crystal	symmetry	functional	formation energy per atom [eV per atom]
Th3SnC	Cmcm	DFT-r2SCAN	-0.49
Tl2AcAgTe3	R3m	r2SCAN+rVV10	-0.84